DFT results

Compound; Symmetry; Case; Theory; Change of the cell's net moment with one He atom added [μB]
ZrCuP2; P4/nmm; interstitial He; r²SCAN; 0.00
rhombohedral Sc6WN8; R-3m; He interstitial; r²SCAN; 0.00
cubic ThCu4Au; F-43m; He interstitial; r²SCAN; 0.00
cubic YScCu4; F-43m; He interstitial; r²SCAN; 0.00
hexagonal YNi6Ga4; P-6m2; He interstitial; r²SCAN; 0.00
cubic YPdCu4; F-43m; He interstitial; r²SCAN; 0.00
tetragonal Y4Pd7Pt8; P4/m; He interstitial; r²SCAN; 0.00
Rb2SiO3; Cmce; interstitial He; r²SCAN; 0.00